- fourth intermediate in the aqueous cleavage of the Si-N bond of SiF3-NHCH3 (a cluster model of SiCN) by water (helped by H3PO4), 3 further explicit waters, etchant at 1 mol/L, associative path; at this point: adduct: ωB97M-V/SMD//B3LYP-D4 WBI of the Si–N bond to the leaving group 0.47, IAO partial charge of the central Si 2.01 e, IAO partial charge of the leaving nitrogen atom -0.64 e, WBI of the newly formed Si–O bond 0.70